{"formula": "gaseous Zr(NEtMe)", "case": "name: (ethylmethylamido)zirconium", "xc": "ωB97M-V//ωB97X-D3(BJ)", "remark": "a ground state's spin is unsure", "Zr 5s character of the orbital vacated on vertical ionization [%]": 86, "Zr 4d character of the orbital vacated on vertical ionization [%]": 9, "r.m.s. radius of the orbital that loses an electron on vertical ionisation [Å]": 2.1}